Simulation summary

* bulk GaN (P63mc) in which beryllium occupies 6.25% of the gallium positions (impurity density 2.7×10²¹ cm⁻³), periodically repeated neutral dopants, lattice constants fixed at the undoped r2SCAN values, no SOC: r2SCAN meta-GGA (remark: not checked against measurements) number of mobile holes per impurity atom 1
* gaseous BMeCl, name: chloro(methyl)boron: ωB97M-V//ωB97X-D3(BJ) AIE 6.53 eV
* gaseous ZrBr, name: zirconium monobromide: ωB97M-V//ωB97X-D3(BJ) (remark: not checked against measurements; a ground state's spin is unsure) AIE 6.49 eV, vertical EA 1.12 eV, adiabatic electron affinity (EA_a) 1.18 eV
* rutile GeO2 in P42/mnm, Zn on Ge's site, in its lowest form at each charge: HSE06 hybrid DFT (remark: the supercell may bias an open shell's anisotropy; not checked against measurements) lowest eigenvalue of the elastic dipole tensor in charge state -1, with the Fermi level at the VBM (positive for lattice expansion) 5.1 eV, second-largest principal value of the elastic dipole tensor P$_{ij}$ at q = -1 with the Fermi level at the valence band edge (positive sign for expansion) 6.9 eV, maximum principal elastic dipole, charge -1, E$_F$ − E$_{VBM}$ = 0 (positive for expansion) 13.1 eV
* α-PbO$_2$ phase of TiO$_2$ with 2 Sc substituting for Ti and 2 F for O per 8-formula-unit cell, lowest-energy configuration found, relaxed to zero stress, space group P$\bar{1}$: r2SCAN+rVV10 (remark: not checked against measurements; the α-PbO2-type cell's phonons weren't tested) smallest unit cell dimension 4.611 Å, intermediate unit-cell length 5.002 Å, longest cell parameter 5.506 Å, V$_f$.u. 31.73 Å^3, greatest distance of any atom from its ideal site 0.30 Å
* Si(GeH$_3$)$_3$–H species in the aqueous phase, unreacted, with the bond to be attacked shown as a dash: ωB97M-V/SMD//B3LYP-D4 Wiberg bond order (WBO) of the silicon–hydrogen bond to the leaving group 0.96, net atomic charge of the silicon centre from intrinsic atomic orbitals 0.14 e, q$_{IAO}$(leaving H) -0.10 e, HOMO energy -9.488 eV, LUMO energy (may be a diffuse state) 1.269 eV
* gas-phase reaction cyclo[C(CO)CHCHCHCH] → cyclo[CCHCHCHCH] + CO: a collision-limit estimate on r2SCAN-D4//PBE0-D3(BJ) with Lindemann falloff (remark: not checked against measurements) log10 of the upper-bound first-order rate constant (s⁻¹) at 300 °C under 100 Pa of N$_2$ -12.2
* molecular O$_2$ trapped interstitially in an amorphous In/Ga/Zn oxide, In:Ga:Zn = 3:2:1, charge -2, as a peroxide ion, with O bonded to In at 2.27 Å, In at 2.28 Å, and O bonded to In at 2.32 Å, In at 2.36 Å: r2SCAN meta-GGA (remark: a learned potential made the glass) bond distance R_O–O 1.492 Å, highest harmonic frequency from a partial Hessian of the defect atoms only 840 cm⁻¹, average net Bader charge on that O -0.71 e
* O$_2$ interstitial in amorphous In-Zn oxide with a cation ratio of In:Zn = 1:3, at a site beside a void where it rests at charge 0 as a triplet O2 molecule, with O bonded to Zn at 2.36 Å, and O bonded to Zn at 2.31 Å: HSE06 (relaxed in HSE06) (remark: a learned potential made the glass; not checked against measurements, and a related check on crystals missed; one site in one model; includes a lasting rearrangement of the glass) effective correlation energy U_eff 0.42 eV
* CH$_4$ on the (111) surface of rhodium: optB88-vdW//rev-vdW-DF2 (remark: the same calculation in rev-vdW-DF2 missed its lab check on binding energies) ΔG$_{ads}$ (harmonic approximation, 200 °C, 10 Pa) 0.61 eV, ΔG$_{ads}$ (harmonic approximation, 300 °C, 10 Pa) 0.76 eV, ΔG$_{ads}$ (harmonic approximation, 400 °C, 10 Pa) 0.91 eV
* a-In–Ga–Zn–O with cation ratio In:Ga:Zn = 5:1:3, O atom (bonded to 2 In, 1 Ga and 1 Zn; 3.59 Å from the defect) at an O vacancy holding one H (charge -1; as H on metal; the missing O was bonded to 2 In, 1 Ga and 1 Zn; nearest metals In at 1.8 Å, In at 1.9 Å, In at 2.7 Å, In at 3.3 Å and Ga at 3.6 Å): r2SCAN meta-GGA (remark: such values missed their lab check; a learned potential made the glass; it may ionize in a larger cell; metals trap two of the electrons, and in HSE06 such forms are almost never as stable as charge +1) C_Q(¹⁷O) 2.48 MHz, asymmetry η$_Q$ of the quadrupole coupling tensor 0.26
* amorphous Ga-Zn-O with Ga:Zn = 2:1, O atom (bonded to 2 Ga and 1 Zn at 1.81 to 2.07 Å), undefected host, quenched structure no. 2: HSE06 on r2SCAN geometries (remark: such values missed their lab check; a learned potential made the glass) C_Q(¹⁷O) 5.60 MHz
* reaction Mo(EtCp)2* → Mo(EtCp)* + (EtCp)* on Mo(110): rev-vdW-DF2 (remark: this method missed its lab check) activation barrier relative to the adsorbed reactant 0.48 eV
* otherwise H-covered Si(001)-2×1, with one Ge atom just under the site, reaction Cl* + H* → HCl(g) (recombinative desorption) at neighbouring atoms of two dimers in one row (Si-Cl and Si-H), 2.36 nm² cell: r2SCAN+rVV10 (remark: this method missed its lab check on barriers; the products lie above the transition state) forward activation energy 3.00 eV, energetic span of the reaction path, desorption included (largest rise from any state to a later one) 3.18 eV
* low-density non-crystalline InGaZnO$_4$ (mass density 4.75 g/cm³), O atom (of those within 4 Å) whose 1s level changes most at an O vacancy holding one H (charge +1): LAK ΔSCF on r2SCAN geometries (remark: not checked against measurements; a learned potential made the glass; without the cell's charged background, about 0.2 eV higher per unit of positive charge; some sites include a lasting rearrangement of the glass) average O 1s chemical shift for oxygen bonded to 1 In, 1 Ga and 1 Zn (4 sites, relative to the mean oxygen binding energy in the defect-free film) 0.06 eV, O 1s core-level binding energy shift relative to the O average in the defect-free film, averaged over the 3 sites bonded to 1 In and 3 Zn 0.10 eV
* isolated O⁰–Cr⁰ atom pair, energies in the center-of-mass system, collision at zero impact parameter, lowest state found: scalar-relativistic CCSD(T) (remark: not checked against measurements) minimum approach distance at an energy of 1000 eV 0.3686 Å, minimum approach distance at an energy of 3000 eV 0.2284 Å
* clean W(110), bis(ethylbenzene)molybdenum adsorbed, 1.13 nm² periodic slab model: RPBE//r2SCAN+rVV10 (remark: not checked against measurements; a lower, reacted state exists; a structure isn't fully relaxed; crowded by its periodic images; the adsorbed molecule has a nearly broken bond) adsorption energy of the intact molecule, negative when bound -1.05 eV
* α-quartz SiO$_2$ in #154, Ga-C pair (Ga$_{Si}$–C$_{O}$), charge 0, spin 1/2, about C1 symmetry, nucleus: O with 2 Si at 1.61 Å, 2.8 Å from the atom with the most spin: HSE06 hybrid DFT Fermi contact hyperfine coupling a$_{iso}$ of ¹⁷O -4.33 MHz, A$_{dip}$(¹⁷O) (A∥ = A$_{iso}$ + 2A_dip) -2.48 MHz, ¹⁷O C$_Q$ -4.42 MHz, asymmetry of the EFG tensor 0.50, local spin population from Voronoi analysis 0.013 electrons, spin-up minus spin-down s occupation in the atom's PAW sphere 0.001 electrons
* intermetallic SrPtIn$_4$ in #63, geometry optimized at the r²SCAN level, axis convention a < c < b: HSE06 + Boltzmann transport with a constant mean free path (remark: the same calculation in r2SCAN missed its lab check; a component's sign depends on the scattering that is assumed) low-field Hall coefficient R$_0$ for H ∥ a at T = 295 K -0.819 ×10⁻¹⁰ m³/C, ordinary Hall coefficient R$_0$ at 295 K in a weak field parallel to b (negative for electron-like carriers) 0.743 ×10⁻¹⁰ m³/C, low-field ordinary Hall coeff. (295 K, B ∥ c, n-type negative) 2.89 ×10⁻¹⁰ m³/C, orientation-averaged normal Hall coefficient at 295 K (low field, negative for n-type conduction) 0.939 ×10⁻¹⁰ m³/C
* substitutional Pt on one Al site 1.1 Å below the Al-terminated Al$_3$Ta(110) surface: rev-vdW-DF2 vertical offset of Pt above the highest atoms of the clean substrate -0.98 Å, Pt displacement from the ideal lattice site 0.07 Å, nearest Pt–Al separation 2.61 Å, nearest Pt–Ta separation 2.84 Å, Bader effective charge of Pt -2.31 e, greatest distance moved by a host atom 0.11 Å
* TaCr2 in Fd-3m: r2SCAN + Boltzmann transport with electron-phonon scattering (remark: this method missed its lab check on Hall coefficients for a constant mean free path) ordinary Hall coefficient for ω$_{cτ}$ ≪ 1 at 295 K (R$_H$ < 0 for electrons) 2.85 ×10⁻¹⁰ m³/C, phonon-limited μ$_H$(295 K) 7.8 cm²/(V s)
* amorphous In-Ga oxide (In:Ga = 3:1), O atom (bonded to 4 In at 2.08 to 2.35 Å), defect-free, quenched sample 3: LAK on r2SCAN geometries (remark: such values missed their lab check; a learned potential made the glass) C_Q(¹⁷O) 3.86 MHz
* isolated Mg⁰–Tl⁰ atom pair, unrestricted formalism, lowest electronic state obtained: scalar-relativistic CCSD(T) (remark: unlike r2SCAN's) N$_α$ − N$_β$ at R = 1.8 Å 1
* electron-induced loss of a singly charged iodine cation from gas-phase SbI$_2$ leaving neutral SbI and 2 free electrons: B2GP-PLYP-D3(BJ)//ωB97X-D3(BJ) (remark: not checked against measurements) minimum energy thermochemically required for the reaction at 0 K 12.33 eV